Simulation summary

Formula & Symmetry & Method & Remark & Result \\
\hline
CaFe2O4-type NaO4Ti2 & - & DFT (r2SCAN) & the magnetic order is undecided & maximum atomic magnetic moment μ_max 0.36 μ_B; saturation magnetisation μ_0M_s 0.16 T; magnitude of the spin polarisation of the Fermi-level density of states 100 %; lowest energy among non-FM spin configurations, referenced to FM 3 meV per magnetic atom \\
FeMgNaO12S3 & R3c & r²SCAN+U & - & maximum atomic magnetic moment μ_max 4.05 μ_B; saturation magnetisation μ_0M_s 0.00 T; lowest energy among non-FM spin configurations, referenced to FM -23 meV per magnetic atom \\
As24Sb7Te48V & Cm & r²SCAN+rVV10 & the magnetic order is undecided & maximum atomic magnetic moment μ_max 2.13 μ_B; saturation magnetisation μ_0M_s 0.01 T; lowest energy among non-FM spin configurations, referenced to FM 0.0 meV per magnetic atom \\
Al31FeO48 & R3 & DFT (r2SCAN) & the magnetic order is undecided & maximum atomic magnetic moment μ_max 3.86 μ_B; saturation magnetisation μ_0M_s 0.09 T; lowest energy among non-FM spin configurations, referenced to FM 0.0 meV per magnetic atom \\